First-principles data

Ni2Ge (P63/mmc) / r2SCAN meta-GGA / density: 9.14 g/cm³ / energy above competing phases: 33 meV/atom / cohesive energy: 4.62 eV/atom / states at Fermi level: 0.60 per eV per atom
orthorhombic FeTiGe (Ima2, #46), treated as non-magnetic / r2SCAN meta-GGA / density: 7.29 g/cm³ / cohesive energy: 4.80 eV/atom / states at Fermi level: 0.386 per eV per atom
Ca4SeS3 (Pm-3m) / r2SCAN meta-GGA / density: 2.92 g/cm³ / energy above competing phases: 13 meV/atom / cohesive energy: 4.88 eV/atom
Pd3In7 (Im-3m) / r2SCAN meta-GGA / density: 8.69 g/cm³ / energy above competing phases: -24 meV/atom / cohesive energy: 3.37 eV/atom / states at Fermi level: 0.17 per eV per atom
CaCu3Sn4O12 (Im-3) / r2SCAN+U / density: 6.62 g/cm³ / energy above competing phases: 21 meV/atom
monoclinic Al₅Fe₆Ge (P2/m, #10) / r2SCAN meta-GGA / density: 5.85 g/cm³ / energy above competing phases: 68 meV/atom / cohesive energy: 4.30 eV/atom / states at Fermi level: 0.41 per eV per atom
orthorhombic PdLaSr (Pnma, #62) / r2SCAN+rVV10 / density: 6.04 g/cm³ / energy above competing phases: 87 meV/atom / cohesive energy: 3.99 eV/atom / states at Fermi level: 0.87 per eV per atom
cubic NbZr₃C₄ (Pm3̄m, #221) / r2SCAN meta-GGA / density: 6.85 g/cm³ / energy above competing phases: 17 meV/atom / cohesive energy: 7.66 eV/atom / states at Fermi level: 0.22 per eV per atom
rhombohedral GaSc₃O₆ (R3̄, #148) / r2SCAN meta-GGA / density: 4.39 g/cm³ / energy above competing phases: 11 meV/atom / cohesive energy: 6.60 eV/atom
cubic NiSc₂ (Fd3̄m, #227) / r2SCAN meta-GGA / density: 4.50 g/cm³ / energy above competing phases: 16 meV/atom / cohesive energy: 4.55 eV/atom / states at Fermi level: 0.83 per eV per atom
orthorhombic CuAgS (Cmcm, #63) / r2SCAN+rVV10 / density: 6.35 g/cm³ / energy above competing phases: 35 meV/atom / cohesive energy: 3.62 eV/atom; vs experiment: density 6.26 g/cm³ (stromeyerite)
monoclinic Ga₂Se₃ / r2SCAN+rVV10 / density: 5.08 g/cm³ / energy above competing phases: -24 meV/atom / cohesive energy: 3.53 eV/atom; vs experiment: Ga2Se3 (phase not stated): cohesive energy 3.37 eV per atom (heats of formation)
cubic NiSrNaH₆ (F4̄3m, #216) / r2SCAN meta-GGA / density: 3.09 g/cm³ / energy above competing phases: 12 meV/atom / cohesive energy: 2.77 eV/atom / states at Fermi level: 0.16 per eV per atom
monoclinic CsHSeO₄ (P2₁/c, #14) / r2SCAN meta-GGA / density: 3.72 g/cm³ / energy above competing phases: -14 meV/atom / cohesive energy: 3.62 eV/atom
BaIn2Te2S2 (C2) / r2SCAN+rVV10 / density: 4.87 g/cm³ / cohesive energy: 3.74 eV/atom
orthorhombic Al₂BaTe₂Se₂ (Cccm, #66) / r2SCAN meta-GGA / density: 4.34 g/cm³ / energy above competing phases: 23 meV/atom / cohesive energy: 3.97 eV/atom
tetragonal GaTlSe₂ (I4/mcm, #140) / r2SCAN+rVV10 / density: 6.92 g/cm³ / energy above competing phases: -83 meV/atom / cohesive energy: 3.36 eV/atom; vs experiment: density 6.72 g/cm³ (TlSe type, high-pressure form II, directly measured density)
Ti4GaC3 (P63/mmc) / r2SCAN meta-GGA / density: 5.18 g/cm³ / energy above competing phases: -3 meV/atom / cohesive energy: 6.49 eV/atom / states at Fermi level: 0.22 per eV per atom
orthorhombic MoTiB (Cmcm, #63) / r2SCAN meta-GGA / density: 7.04 g/cm³ / energy above competing phases: 3 meV/atom / cohesive energy: 6.13 eV/atom / states at Fermi level: 0.47 per eV per atom
monoclinic BiNa₃O₄ (P2/c, #13) / r2SCAN meta-GGA / density: 5.48 g/cm³ / energy above competing phases: -73 meV/atom / cohesive energy: 3.64 eV/atom
monoclinic ScBa₂Cl₇ (P2₁, #4) / r2SCAN+rVV10 / density: 3.43 g/cm³ / energy above competing phases: 8 meV/atom / cohesive energy: 4.60 eV/atom
cubic IrMoTa₂ (Fm3̄m, #225) / r2SCAN meta-GGA / density: 16.60 g/cm³ / energy above competing phases: 31 meV/atom / cohesive energy: 7.61 eV/atom / states at Fermi level: 0.69 per eV per atom
monoclinic FeCuAgO₄ (C2/m, #12) / r2SCAN+U / density: 5.91 g/cm³ / energy above competing phases: 115 meV/atom
tetragonal AlNaTe₂ (I4/mcm, #140) / r2SCAN meta-GGA / density: 4.30 g/cm³ / energy above competing phases: 12 meV/atom / cohesive energy: 3.13 eV/atom